Within BEEF-vdW, Ca4MgZnO6 (C2/m) is found to have a ΔH_mix relative to Ca2ZnO3 (P-3m1) and Ca2MgO3 (P-3m1) of -0.555 meV per atom.